Computed values

tetragonal Hf3Sn in I4/mmm, (112)-oriented surface by r2SCAN -> work function Φ 4.1 eV
hexagonal LiBaSb in P6_3/mmc by HSE06 -> calculated E_gap 1.3 eV